a mean-field microkinetic model on rev-vdW-DF2 (worse than guessing on published processes) predicts that thermal ALD of TiSi2 on Si-terminated C54-TiSi2(111) from Ti(N(CH3)2)4, then SiHCl3, then H2 (doses: 10 Pa for 2 s then 100 Pa for 10 s then 100 Pa for 10 s, with 5 s purges) (remark: this model missed its lab check; growth from the precursor alone may be false; the model has no sink for the precursor's carbon, so any that stays limits growth; saturation is unsure, as dense layers rebuild the surface; etching, with solid C favoured; that may be false, as this functional puts deposition too far uphill; the amount may depend on the film's assumed reach) has a net Si GPC at 200 °C of -0.75 atoms/nm² and a net Ti GPC at 200 °C of -0.37 atoms/nm².

a mean-field microkinetic model on RPBE//rev-vdW-DF2 (worse than guessing on published processes) predicts that thermal ALD of TaSi₂ on Si-terminated TaSi₂(101̄2) using TaI₅ and then SiH₃CH₃ (doses: 10 Pa for 2 s then 100 Pa for 10 s, with 5 s purges) (remark: this model missed its lab check; growth from the precursor alone may be false; saturation is unsure, as dense layers rebuild the surface; self-limited growth, with solid SiC favoured) has a net Si GPC at 400 °C of 2.3 atoms/nm² and a net Ta GPC at 400 °C of 1.1 atoms/nm².